Compound & Space group & Case & Functional & Remark & Result \\
\hline
Al3YN4 & No. 8 & Mg-for-Al substitution (Mg_Al), chemically ordered alloy, 2a site, 4 N neighbors, mean bond length 1.95 Å & DFT-HSE06 & the host's gap may be too narrow; not checked against measurements & trap level Et − Ev (+1/−1) 0.85 eV; trap depth Ec − Et (+1/−1) 2.89 eV \\
InGaZnO4 (amorphous, low density, 5.53 g/cm³) & - & O atom (bonded to 1 In, 1 Ga and 1 Zn; 2.48 Å from the defect) at interstitial H (charge -1; as H on metal; nearest metals Ga at 1.7 Å, Ga at 2.0 Å, Zn at 2.9 Å, Ga at 2.9 Å and Ga at 3.4 Å) & DFT-r2SCAN & not checked against measurements; a learned potential made the glass; usually not the lowest form at this charge; includes a lasting rearrangement of the glass; without the cell's charged background, about 0.2 eV higher per unit of positive charge; with the core hole its sign may differ & initial-state O 1s core-level binding energy shift relative to the O average in the defect-free film -0.51 eV; change in the atom's initial-state O 1s binding energy on introducing the defect -0.13 eV \\
an O vacancy near the interface of amorphous HfO2 on amorphous Al2O3 & - & 5.1 Å into the amorphous Al2O3 from interface 2, at a site bonded to 3 Al & DFT-HSE06 & one site in one model; a metastable level; not converged with the cell's size; a lower structure may be missing; this method missed its lab check & (+2/+1) charge transition level above the VBM of amorphous HfO2 3.62 eV; depth of the (+2/+1) defect level below the conduction band edge of amorphous HfO2 1.94 eV; (+2/+1) charge transition level above the VBM of amorphous Al2O3 3.57 eV; depth of the (+2/+1) defect level below the conduction band edge of amorphous Al2O3 1.86 eV \\
CHCHC* fragmentation step giving CHC* + CH* on an Ni(111) slab & - & - & RPBE//rev-vdW-DF2 & not checked against measurements & reaction energy with each species adsorbed separately -0.03 eV \\
gaseous MoO2FCl⁺ & - & doublet, cation of: chlorofluorodioxomolybdenum & ωB97X-D3(BJ) & - & smallest molybdenum–oxygen internuclear separation (central atom to ligand) 1.638 Å; longest centre–ligand distance r_max(Mo–O) 1.794 Å; Mo–F distance 1.786 Å; Mo–Cl distance 2.161 Å; angle Cl-Mo-F 113 degrees; smallest angle between Mo–Cl and Mo–O bonds at the same Mo atom 109 degrees \\
elementary step CH3CH2NHCH3* → CH3CHNHCH3* + H* at the Ni/Si-terminated (111) surface of NiSi & - & - & RPBE//rev-vdW-DF2 & a much lower path may exist; no saddle was found on the path & energy barrier of the proposed pathway from the adsorbed reactant 1.15 eV; barrier along the proposed path, relative to the gas-phase reactant 0.49 eV \\
the aqueous cleavage of the Si-F bond of Si(SiH3)3-F (a cluster model of silicon after a halogen's etch) by acid hydrolysis with H3O⁺ & - & no further explicit waters, etchant at 1 mol/L, direct path with no adduct & DLPNO-CCSD(T)/CBS//B3LYP-D4 plus ωB97M-V/SMD solvation & this method missed its lab check; with so few waters the separated reactants lie too high, so the etchant seems too reactive & free energy of the pre-reaction complex with respect to the isolated reactants at 25 °C 22.7 kJ mol⁻¹; transition-state free energy relative to infinitely separated reactants at 25 °C (Si–O bond forms as Si–F bond breaks, with H transfer) 194.3 kJ mol⁻¹; ΔG(separated reactants → product complex) at 25 °C 70.9 kJ mol⁻¹ \\
gas-phase dissociative electron attachment e⁻ + Mo(iPr)F5 → MoF5 + iPr⁻ & - & - & PBE0-D3(BJ)//ωB97X-D3(BJ) & not checked against measurements & thermochemical threshold Eth(0 K) 1.40 eV \\
In-Ga-Zn oxide (amorphous, 2:1:2 metal atomic ratio) & - & O atom (bonded to 3 In; 2.75 Å from the defect) at an O vacancy holding two H (charge 0; as two H on metals; the missing O was bonded to 3 In and 1 Ga; nearest metals Ga at 1.9 Å, In at 2.3 Å, In at 2.6 Å, In at 2.6 Å and Ga at 3.3 Å) & DFT-r2SCAN & not checked against measurements; a learned potential made the glass; with the core hole its sign may differ & initial-state O 1s core-level binding energy shift relative to the O average in the defect-free film -0.22 eV; change in the atom's initial-state O 1s binding energy on introducing the defect 0.24 eV \\
cubic boron arsenide & No. 216 & P interstitial defect (P_i), charge state -1, free-carrier scattering neglected, defect concentration 1 × 10²⁰ cm⁻³, T = 300 K, RTA & PBEsol (partly with r²SCAN force constants) + T-matrix and Boltzmann transport & the same calculation in r2SCAN missed its lab check on dopants that give free carriers; from a small supercell, whose images affect the defect strongly & phonon frequency f_50 at 50% of the accumulated κph 1.8 THz; Λph at 50% cumulative κph 760 nm \\
a bilayer of α-In2Se3-type Ga2S3 (fourfold side down) in AbBcA CbBaC stacking & - & sites lettered from the bottom, anions in capitals & optB86b-vdW & not checked against measurements & potential step (top vacuum minus bottom vacuum) -2813.5 mV; wavenumber of the rigid-layer shear mode 15.7 cm^-1; rigid-layer breathing mode frequency 28.7 cm^-1 \\
tetragonal barium titanium oxide & - & Cl interstitial defect (Cl_i) & r²SCAN with HSE06 band edges & the perfect host is probably unstable at 0 K; a lower state may be missing; the guest may have taken a host atom's site; the host's gap is unsure; the carriers probably lie mostly on the host's atoms & trap level Et − Ev (+1/−1) 2.33 eV; trap depth Ec − Et (+1/−1) 0.97 eV \\
bare monoclinic HfO2(-111) & - & surface Hf atom (bonded to 6 O, and to O of the adsorbate; 1.3 Å below the adsorbate-free surface's top heavy atom; one of 2 alike) beside intact adsorbed acetic acid, coverage 0.76 per nm² & PBEsol ΔSCF on r²SCAN+rVV10 geometries & its lab check passed, but had no case like this; at best metastable, as a reacted form is lower; less sure for a transition metal in a compound & Hf 4f7/2 binding energy shift relative to the substrate peak 0.03 eV \\
amorphous Al2O3 with 7.2 OH per nm² & - & reaction O-H* + Si3H8 → O-SiH(SiH3)2* + H2, 1.11 nm² cell, gas at 10 Pa & transition-state theory on ωB97M-V//r²SCAN+rVV10 & not checked against measurements; one patch of a glass that a learned potential made; other bonds change too; the slab has a lower form & Arrhenius activation energy for product desorption into the gas phase at 250 °C 0.04 eV; base-10 logarithm of the product desorption rate constant in s⁻¹ at 250 °C 12.8 \\
isolated Ti⁰–Sr⁰ atom pair & - & vs. Ecm, classical scattering on the repulsive part of V(r), lowest state found & scalar-relativistic PBE0 & not checked against measurements & σMT(E = 100 eV) 4.12 Å²; σMT(E = 300 eV) 2.50 Å²; σMT(E = 1000 eV) 1.29 Å²; σMT(E = 3000 eV) 0.626 Å² \\
RuH(PF2)2(PF3)* fragmentation step giving RuH(PF2)2* + PF3* on an Ru(0001) slab & - & - & optB88-vdW//rev-vdW-DF2 & this method puts whole depositions too far uphill & reaction energy with each species adsorbed separately 0.08 eV \\
Ga0.75Sc0.25N in the NaCl (B1) structure containing 4.17% indium on the metal sites & - & stress-free, Ga34Sc12In2N48 SQS supercell, one configuration & r²SCAN+rVV10 & - & mean atomic charge of Ga from Bader analysis 1.71 e; mean atomic charge of Sc from Bader analysis 1.93 e; mean atomic charge of In from Bader analysis 1.70 e; mean atomic charge of N from Bader analysis -1.76 e \\
Co(cyclo[CCHCHCHCH]) adsorbed on Co/Si-terminated CoSi(100) precovered with 13.7 Si per nm² & - & periodic surface cell of 1.17 square nanometres & optB88-vdW//rev-vdW-DF2 & the same calculation in rev-vdW-DF2 missed its lab check on clean surfaces; the surface itself rearranges & formation energy (reference species: Co(s), CH4(g), H2(g)) 4.74 eV; change in adsorption energy relative to the clean surface (positive = weaker binding) -0.42 eV \\
Li_i in amorphous Na2Si2O5 & - & charge state +1, averaged over cells & DD-PBE0 on r²SCAN geometries & not checked against measurements; a learned potential made the glass & Em for migration 10 Å away from the lowest-energy site 1.27 eV \\
In-Ga-Zn oxide (amorphous, 3:1:1 metal atomic ratio) & - & O atom (bonded to 4 In; 3.87 Å from the defect) at an O vacancy (charge 0; the missing O was bonded to 3 In and 1 Ga; nearest metals In at 2.1 Å, In at 2.1 Å, Ga at 2.2 Å, In at 2.4 Å and In at 2.6 Å) & HSE06 on r²SCAN geometries & such values missed their lab check; a learned potential made the glass; it may ionize in a larger cell & ¹⁷O quadrupole coupling C_Q (eQV_zz/h) -2.24 MHz \\
free-standing (100) slab of monoclinic (P21/c) Hf0.5Zr0.5O2 with 6 cation layers & - & cations ordered in alternating Hf and Zr planes, 1 HF per surface, in-plane cell area 27 Å² & one-shot HSE06 on r²SCAN+rVV10 orbitals and geometries & not checked against measurements & E_surf (mean of both faces, relative to the crystal and free HF at 0 K) 0.44 J m-2; E_rel w.r.t. monoclinic P21/c bulk and HF(g) at 0 K 124.4 meV per cation; ΔE_ads per HF vs. the bare slab (exothermic if negative) -2.195 eV \\
amorphous SiOCN with 11% H (modelled as Si40O40N18C10H14) & - & reaction Si-C + H2 → Si-H + H-C of one molecule with one Si-C bond, at one 1.99 Å bond picked for a low transition state, with the attacked Si bonded to 2 O, 1 N and 1 C, and the leaving C to 4 Si at angles of 101°, 109° and 119° to the bond & transition-state theory on r²SCAN+rVV10 & not checked against measurements; the glass is a bond-switching model; other bonds change too; may be several orders of magnitude too high; no tunnelling or back reaction & log10 rate coefficient (s⁻¹, molecule already at the bond, 25 °C) -26.2; base-10 logarithm of the per-bond reaction rate in s⁻¹ under equilibrium with the gas phase (p = 1 bar, T = 25 °C) -28.1 \\
bare Pt(111) & - & reaction MoCl5 → MoCl4* + Cl* at a full inhibitor layer of aniline (bound by aniline → aniline*; 1.8 per nm²), less one molecule per cell,, 1.67 nm² cell, gas at 10 Pa & transition-state theory on rev-vdW-DF2//r²SCAN+rVV10 & not checked against measurements; its electronic state is in doubt; with estimated vibrations & log10 kr (reverse reaction, kr in s⁻¹) at 400 °C 10.8 \\
gas-phase reaction Zr(OH)(OMe)3 → Zr(OH)(OMe)2 + OMe & - & - & CCSD(T)//PBE0-D3(BJ) & not checked against measurements & DH_298 (bond dissociation enthalpy) 473.1 kJ mol⁻¹ \\
CO adsorbed on β-Si3N4(0001) with 6.0 F and 6.0 NH per nm² & - & coverage 0.67 per nm², intact & RPBE-D3//r²SCAN+rVV10 & not checked against measurements & adsorption energy E_ads (negative = exothermic) -0.19 eV \\
Si(111) with one chemisorbed hydrogen atom on every atop site & - & recoil ejection of SiH from the surface, COM kick to SiH along the outward normal, E_recoil = 8.74 eV, 3 Si-Si bonds to slab, group's Si at depth 1.50 Å from topmost atom, A_cell = 1.15 nm², T = 0 K, one run & r²SCAN molecular dynamics & - & greatest atomic displacement in the substrate at the instant the recoiling SiH escapes 0.27 Å \\
AlCpCl adsorbed on Al-terminated γ-TiAl(110) & - & - & RPBE//rev-vdW-DF2 & the same calculation in rev-vdW-DF2 missed its lab check; some starts fell apart, so it may be short-lived & reaction energy to form it from solid aluminum and gaseous CH4, HCl and H2 4.71 eV \\
the aqueous conversion of [Ru(C7H4O3)(H2O)4]⁺ (octahedral, doublet, ligand bound by 1 carboxyl O and 1 phenolic O) to [Ru(C7H5O3)(OH)(H2O)4]⁺ (octahedral, doublet, ligand bound by 1 carboxyl O, protonated at phenolic O) & - & balanced by liquid water; ligand, in any protonation state: salicylate & ωB97M-V/SMD//B3LYP-D4 with no outer waters & not checked against measurements & standard Gibbs free energy change at 25 °C 12.7 kJ mol⁻¹ \\
interstitial O in the Al(111) subsurface & - & 2.0 O atoms/nm², lowest-energy site 2.15–4.3 Å below the surface & rev-vdW-DF2 & - & max. host atom displacement 0.17 Å; strain energy in the host matrix 0.25 eV \\
ferroelectric Pca2_1 Hf0.5Zr0.5O2(111) film sandwiched between Ru(0001) electrodes under short-circuit conditions & - & 6 cation planes thick, ordered alloy, hcp Ru strained to fit the film, abrupt single-domain model, polarization counted from cubic fluorite, with 1/2 O added and 1/2 H added for each outermost cation at its top interface, polarized away from the top interface, planes counted from the interface that the polarization points away from & r²SCAN+rVV10 & not checked against measurements & layer-averaged cation Bader charge (cation layer 1) 2.65 e; layer-averaged cation Bader charge (cation layer 2) 2.67 e; layer-averaged cation Bader charge (cation layer 3) 2.67 e; layer-averaged cation Bader charge (cation layer 4) 2.67 e; layer-averaged cation Bader charge (cation layer 5) 2.67 e; layer-averaged cation Bader charge (cation layer 6) 2.53 e \\
gallium antimonide & - & calculated under the RTA at a temperature of 300 K & PBEsol (partly with r²SCAN force constants) + Boltzmann transport (3- and 4-phonon and isotope scattering) & the host's gap nearly or wholly closes in this functional & Λph at 10% cumulative κph 30 nm; Λph at 50% cumulative κph 430 nm; Λph at 90% cumulative κph 2900 nm \\
bare molybdenum(110) & - & reaction C4H7O* → C3H7* + CO* at a full inhibitor layer of butanoic acid (bound by nPrCOOH → C4H7O* + O* + ½ H2; 3.9 per nm²), 1.54 nm² periodic slab model & optB88-vdW//r²SCAN+rVV10 & r2SCAN+rVV10 missed its lab check on layers' densities and losses; the products may lie far above their lowest places & reaction energy ΔE, products in the adsorbed state 1.33 eV \\